Calculated properties

| formula | space group | system | functional | remark | result |
|---|---|---|---|---|---|
| gas-phase reaction WCl5 + HOSiH2OSiH2OH → W(OSiH2OSiH2OH)Cl4 + HCl | - | second reactant: a molecular model of a pair of neighbouring silanols; surface modeled: silica | PBE0-D3(BJ)//ωB97X-D3(BJ) | not checked against measurements; the new group bends back onto the metal, which a surface may not allow; strong spin-orbit coupling is left out | enthalpy of reaction at 298 K -75.8 kJ mol⁻¹ |
| excess carbon atom in a-Ta₄N₅ | - | in one cell, at the highest saddle of the easiest endless path, with nearby atoms N 1.50, Ta 2.02, Ta 2.06, Ta 2.37 Å away, without zero-point energy | RPBE on rescaled r2SCAN geometries | not checked against measurements; for H in metallic glasses such barriers are mostly above the measured ones; a learned potential made the glass | activation energy of permeation (per atom, from diamond) 3.42 eV; diffusion activation energy 3.08 eV |
| AlHMe2 adsorbed on Si(100)-(2×1), with one Cl on each dimer atom | - | 0.85 intact molecules per nm² | r2SCAN+rVV10 | not checked against measurements; counts from the monomer, though the vapour can be largely dimers; at best metastable, as a reacted form is lower in r2SCAN+rVV10 | adsorption energy (negative if bound) -0.43 eV |
| reaction cyclo[CH(SiI)CHCHCHCH]* → (Cp)* + SiI* on Si-terminated TaSi₂(101̄2) | - | - | optB88-vdW//rev-vdW-DF2 | not checked against measurements | ΔEr (each adsorbed species calculated separately) -0.04 eV |
| elementary step SiCl₂* + * → SiCl* + Cl* on Ru(0001) | - | - | rev-vdW-DF2 | this method missed its lab check | energy barrier for the surface reaction from the adsorbed initial state 0.09 eV; apparent activation energy relative to the gas-phase reactant -3.27 eV |
| bare TiN(100) | - | reaction [C2H2N3]* + MoO2Cl2 → Cl* + [C2H2N3]MoO2Cl* at a full inhibitor layer of 1,2,4-triazole (bound by triazole → C2H2N3* + ½ H2; 5.6 per nm²), less one molecule per cell,, 1.78 nm² cell, gas at 10 Pa | transition-state theory on r2SCAN+rVV10 | not checked against measurements; in the adsorbed product the ligand only bridges to the surface; the product can fall back, so it assumes a further step that takes 1 s; with estimated vibrations | base-10 logarithm of the per-site net rate in s⁻¹ at 250 °C, assuming no competing reactions 1.6; base-10 logarithm of the per-site net rate in s⁻¹ at 400 °C, assuming no competing reactions 3.4; base-10 logarithm of the per-site net rate in s⁻¹ at 550 °C, assuming no competing reactions 1.2 |
| bare TiSi₂ (C54) (001) | - | MoO2Cl2 adsorbed on a full inhibitor layer of butanal (bound by butanal → C4H7O* + H*; 3.8 per nm²), supercell area 1.57 nm², p_gas = 10 Pa | transition-state theory on rev-vdW-DF2//r2SCAN+rVV10 | not checked against measurements; other bonds change too; the reference layer relaxed to a lower form; the slab has a lower form; with estimated vibrations | log10 of the equilibrium fractional coverage by the intact molecule at 400 °C, ignoring reactions -1.4 |
| amorphous In-Zn mixed oxide with a molar In-to-Zn ratio of 2:1 | - | O atom (bonded to 3 In and 1 Zn; 3.63 Å from the defect) at interstitial H (charge +1; as a hydroxyl; nearest metals Zn at 2.3 Å, In at 2.6 Å, In at 2.7 Å, In at 2.8 Å and In at 2.8 Å) | LAK on r2SCAN geometries | such values missed their lab check; a learned potential made the glass | C_Q(¹⁷O) 3.55 MHz |
| amorphous oxide with a metal composition of In:Ga:Zn = 1:3:2 | - | O atom (neighbours Ga at 1.84 Å (which has 4 O), Ga at 1.86 Å (5 O), Zn at 1.91 Å (5 O)), pristine, quenched model 3 | LAK ΔSCF on r2SCAN geometries | not checked against measurements; a learned potential made the glass | O 1s core-level binding energy shift relative to the O average in the defect-free film 0.06 eV |
| the gas-phase ion-pair formation e⁻ + SbH2(SH) → SbH2⁺ + SH⁻ + e⁻ | - | - | r2SCAN-D4//ωB97X-D3(BJ) | not checked against measurements | thermodynamic threshold (T = 0 K) 9.12 eV |
| reaction Ru(CH3NC(CH3)NCH2)(Me-amd)(CO)2* → Ru(Me-amd)(CO)2* + CH3NC(CH3)NCH2* on Ru/Si-terminated CsCl-type RuSi(110) | - | Me-amd: N,N'-dimethylacetamidinate | optB88-vdW//rev-vdW-DF2 | the same calculation in rev-vdW-DF2 missed its lab check | energy barrier for the surface reaction from the adsorbed initial state 0.96 eV |
| gas-phase oxidative addition Ru(PhEt) + SiH2Cl2 → Ru(SiH2Cl)(PhEt)Cl | - | PhEt: ethylbenzene | ωB97X-V | - | atomic charge of Ru in the first reactant from Hirshfeld population analysis 0.20 e |
| TaCoB₂ | Pnma, #62 | relaxed using the r2SCAN functional, b the shortest axis and c the longest | PBEsol | - | Sharvin conductance per unit area through the (111) plane 0.284 ×10¹⁵ S/m² |
| beta-Si₃N₄ | - | Hᵢ-Oᵢ, spin magnetic moments of 1 and 0 μB in charge states -2 and -3, respectively, metastable in charge state -2 | HISS | one charge is never the lowest (negative U); the pair isn't bound at some charges; such values missed their lab check | vertical emission energy for radiative capture of an electron by the defect in charge state -2 1.43 eV; E_abs for electron photoemission to the conduction band from q = -3 (vertical) 5.02 eV; classical (Franck-Condon) emission energy for radiative hole capture at charge -3 1.61 eV; E_abs for hole photoemission to the valence band from q = -2 (vertical) 5.19 eV |
| the aqueous cleavage of the Si-O bond of Si(OH)3-OAl(OH)2(H2O) (a cluster model of a silicate of Al) by HF with H3O⁺ | - | 3 further explicit waters, etchant at 1 mol/L, its parts already together, an alternative to the lowest path found, associative path | ωB97M-V/C-PCM//B3LYP-D4 | this method missed its lab check; the metal has fewer neighbors than in many solids, so may react far more easily than its film; the metal may hold too few waters; forms with a further bridge, which can be much lower, were left out | free energy of activation ΔG_act (25 °C, max. rise from reactants or any prior minimum) 68.5 kJ mol⁻¹ |
| adsorbate-free (111) surface of CoSi₂ with Si/Co/Si as its top three atomic layers | - | surface Si atom (bonded to 3 Co, and to N of the adsorbate; 0.1 Å above the adsorbate-free surface's top heavy atom) beside intact adsorbed SiH3(NEt2), adsorbed at an areal density of 0.91/nm² | r2SCAN ΔSCF on r2SCAN+rVV10 geometries | its lab check passed, but had no case like this; at best metastable, as a reacted form is lower | Si 2p3/2 BE (vs. EF, one-point calibration to experiment) 99.33 eV; Si 2p3/2 chemical shift referenced to the substrate's own Si 2p3/2 line -0.06 eV; Si 2p3/2 BE shift from the substrate line (initial-state part only) 0.10 eV; Si 2p3/2 XPS shift due to final-state effects, measured from the substrate's own peak -0.16 eV |
| the reaction CH2CCHCH* + O* → CHCHCCH* + OH* on Rh(111) | - | - | rev-vdW-DF2 | not checked against measurements | ΔEr (each adsorbed species calculated separately) 0.23 eV |
| breaking of the Si-O bond in a cluster model of SiO₂, Si(OH)₂F-OSiH₃, on reaction with HF in the aqueous phase | - | no further explicit waters, etchant at 1 mol/L, associative path | LC-ωPBE-D3(BJ)/SMD//B3LYP-D4 | this method missed its lab check | free energy of activation ΔG_act (25 °C, max. rise from reactants or any prior minimum) 93.8 kJ mol⁻¹; log10 of the per-bond transition state theory rate in s⁻¹ at 25 °C in 1 M etchant -3.6 |
| amorphous HfO₂ with a surface OH density of 6.7 nm⁻² | - | F atom (bonded to Hf of the surface) of reacted ClF3 (split into ClF (with no bond to the surface) and 2 × F (on Hf)), adsorbed at an areal density of 0.84/nm² | HSE06 ΔSCF on r2SCAN+rVV10 geometries | not checked against measurements; one small patch, and a learned potential made the glass; other products may be lower | F 1s core-level shift vs. the mean of the non-equivalent Cl-bonded F sites in gaseous ClF₃ -5.03 eV |
| amorphous In-Ga-Zn oxide (In:Ga:Zn = 1:2:1) | - | O atom (of a hydroxyl; neighbours Zn at 2.06 Å (which has 4 O), In at 2.21 Å (5 O), In at 2.37 Å (5 O); H at 0.990 Å; 0.99 Å from the defect) at interstitial H (charge -1; as a hydroxyl; nearest metals Zn at 2.3 Å, Zn at 2.4 Å, Ga at 2.5 Å, In at 2.7 Å and In at 3.0 Å) | LAK ΔSCF on r2SCAN geometries | a learned potential made the glass; metals trap two of the electrons, and in HSE06 such forms are almost never as stable as charge +1; without the cell's charged background, about 0.2 eV higher per unit of positive charge | O 1s core-level binding energy shift relative to the O average in the defect-free film 0.72 eV |
| SiHBr(ads) → SiBr(ads) + H(ads) on TiSi(210) (Si termination, b < c < a setting) | - | - | rev-vdW-DF2 | this method missed its lab check | energy barrier for the surface reaction from the adsorbed initial state 0.48 eV |
| two-atom system of uncharged Cr and Zn in free space | - | most stable electronic state found, E = 0 for the dissociated atoms | scalar-relativistic Hartree-Fock | not checked against measurements | pair potential V(r) at r = 0.25 Å 7780.5 eV; pair potential V(r) at r = 0.3 Å 5036.2 eV; pair potential V(r) at r = 0.35 Å 3444.5 eV; pair potential V(r) at r = 0.4 Å 2449.0 eV; pair potential V(r) at r = 0.45 Å 1689.9 eV; pair potential V(r) at r = 0.5 Å 1186.7 eV |
| AlSb | F-43m | Fe on Al's site, in the growth that favours it most, with chemical potentials relative to the elements of -0.1 eV for Fe and -0.48 eV for Al | r2SCAN+rVV10 with HSE06 band edges | the defect may not keep this charge in a larger cell; not checked against measurements | formation energy in the +1 charge state with the Fermi level at the valence band maximum 1.54 eV |
| OH-terminated amorphous SiO₂ (4.1 OH nm⁻²) | - | reaction O-[C3H9Si]* + AlMe3 → O-AlMe2* + [C3H9Si]Me (AlMe3 = trimethylaluminium) at a full inhibitor layer of (dimethylamino)trimethylsilane (bound by SiMe3(NMe2) + H* → SiC3H9* + C2H7N; 2.8 per nm²), A = 1.45 nm² per cell | optB88-vdW//r2SCAN+rVV10 | not checked against measurements; one patch of a glass that a learned potential made; the slab has a lower form | ETS relative to the separated reactants 1.03 eV; ΔE‡ (from the adsorbed state) 1.70 eV; reaction energy with the products still adsorbed, referenced to the separated reactants -0.99 eV; reaction energy between isolated reactants and isolated products -0.53 eV |
| C₂H₆* on Si/Ti-terminated Ti₅Si₃(0001) | - | - | r2SCAN+rVV10//rev-vdW-DF2 | the same calculation in rev-vdW-DF2 missed its lab check on binding energies; run without spin, with rev-vdW-DF2's change with spin added; the program warned about an electronic state | adsorption Gibbs free energy ΔG_ads(T, p) at T = 200 °C and p = 10 Pa, harmonic approximation 0.64 eV; adsorption Gibbs free energy ΔG_ads(T, p) at T = 300 °C and p = 10 Pa, harmonic approximation 0.85 eV; adsorption Gibbs free energy ΔG_ads(T, p) at T = 400 °C and p = 10 Pa, harmonic approximation 1.05 eV |
| Ir | Fm3̄m, #225 | at a constant hydrostatic pressure of 4 GPa | PBEsol | - | unit cell dimension a 3.817 Å |
| low-density amorphous structure of InGaZnO₄ at 5.53 grams per cubic centimetre | - | Zn atom (bonded to 4 O; 3.47 Å from the defect) at an O vacancy holding one H (charge +1; as H on metal; the missing O was bonded to 3 Ga and 1 Zn; nearest metals Ga at 2.1 Å, Zn at 2.2 Å, Ga at 2.4 Å, Ga at 2.5 Å and Ga at 3.1 Å) | HSE06 on r2SCAN geometries | such values missed their lab check; a learned potential made the glass; the structure isn't a minimum in HSE06; the sign means little, as η is near 1 | C_Q(⁶⁷Zn) -19.4 MHz |
| gas-phase reaction e + SbFCl₂ → SbCl₂ + F⁺ + 2e | - | - | CCSD(T)//ωB97X-D3(BJ) | not checked against measurements | thermodynamic threshold (T = 0 K) 22.02 eV |
| rock salt GaN with Mg on 12.5% of the cation sites and Ti on 12.5% of the cation sites | - | stress-free, one quasi-random Ga36Mg6Ti6N48 cell | PBEsol | not checked against measurements | a-axis length 4.238 Å |
| bare W(110) | - | reaction [C2H3O2]* + MoO2Cl2 → Cl* + [C2H3O2]MoO2Cl* at a full inhibitor layer of acetic acid (bound by AcOH → C2H3O2* + ½ H2; 7.4 per nm²), 1.48 nm² cell | optB88-vdW//r2SCAN+rVV10 | not checked against measurements; an unconfirmed saddle | ETS relative to the separated reactants 1.28 eV |
| AuAl₂ | Fm3̄m, #225 | Nᵢ, most favorable position, N surrounded by 4 Al and 1 Au atoms, supplied by NH₃ decomposition with H₂ evolution | r2SCAN | not checked against measurements | solution energy E_sol excluding zero-point energy 2.35 eV; heat of solution with zero-point correction 1.91 eV |
| gaseous IrF4 | - | - | ωB97M(2)//PBE0-D3(BJ) | - | energy of the broken-symmetry doublet relative to the quartet 58.2 kJ mol⁻¹ |